LiFeGe2O6 (space group C2/c) by r²SCAN+U shifted to the HSE06 gap => onset of direct absorption at 1 per μm 4.22 eV, calculated onset above band gap 0.04 eV, onset of direct absorption at 10 per μm 4.70 eV, direct absorption at 589 nm 0.00 per μm, efficiency of an ideal solar cell 0.5 μm thick by direct absorption 0.0 %
LaCu3Cr4O12 (space group Im-3) by r²SCAN+U => mean Bader basin volume (La) 15.4 Å³, mean Bader basin volume (Cu) 8.9 Å³, mean Bader basin volume (Cr) 7.2 Å³, mean Bader basin volume (O) 10.4 Å³
C6H4F2 (space group P21/c) by r²SCAN+rVV10 shifted to the HSE06 gap => refractive index at 589 nm (at 15° from c) 1.52, refractive index at 589 nm (along b) 1.83, refractive index at 589 nm (at 26° from a) 1.86
rhombohedral CuFe2P3O12 (space group #167) by HSE06 => calculated band gap 1.09 eV
tetragonal Sn4Ir3NiCa2 (space group #115) by r2SCAN => formation energy -0.45 eV per atom
rhombohedral Mn4As6S3 (space group #160) by HSE06 => calculated band gap 0.00 eV
rhombohedral InPd2RuSc4 (space group #166) by r2SCAN => shear modulus 37.5 GPa, Young's modulus 101 GPa, Poisson ratio 0.35, density 6.80 g/cm³, hydrostatic bulk modulus 109 GPa, universal anisotropy index 0.37
orthorhombic Ga3Pd2Rh3 (space group #71) by r2SCAN => interband ε2 (0.5 eV) 65, interband ε2 (0.75 eV) 49, interband ε2 (1 eV) 37, interband ε2 (1.25 eV) 31, interband ε2 (1.5 eV) 25, interband ε2 (2 eV) 20
orthorhombic InAuMgCa (space group #36) by r2SCAN => mean Bader basin volume (Ca) 15.2 Å³, mean Bader basin volume (Mg) 8.6 Å³, mean Bader basin volume (Au) 36.5 Å³, mean Bader basin volume (In) 33.4 Å³
ZrNiB4 (space group Pbam) by r2SCAN => colour CIELAB (L*) 72, colour CIELAB (a*) 0.00, colour CIELAB (b*) 6, colour CIELAB (C*) 6
orthorhombic PtK2TeS (space group #44) by r²SCAN+rVV10 => calculated least direct gap with spin-orbit coupling 1.58 eV
Tl2WCl2F4 (space group C2/m) by HSE06 => sizes of the largest moments within atomic spheres (W) 0.88 μB
monoclinic Pu2LiCs3Se6 (space group #12) by r²SCAN+rVV10 => sizes of spin moments (with spin-orbit coupling, Pu) 3.99 μB, net spin moment (with spin-orbit coupling) 7.75 μB per formula unit
tetragonal Zn2TiY (space group #123) by r2SCAN => formation energy -0.26 eV per atom
tetragonal AuPd6Fe (space group #123) by r2SCAN => mean Bader charge (Fe) 0.88 e, mean Bader charge (Pd) -0.11 e, mean Bader charge (Au) -0.19 e
rhombohedral Ga4Ir3 (space group #166) by r2SCAN => electrons per atom (filled shells, Ir 5d) 8.1, band centre from the Fermi level (filled shells, Ir 5d) -2.93 eV, electrons per atom (filled shells, Ga 4s) 1.0, band centre from the Fermi level (filled shells, Ga 4s) -7.59 eV, electrons per atom (filled shells, Ga 4p) 2.1, band centre from the Fermi level (filled shells, Ga 4p) -4.45 eV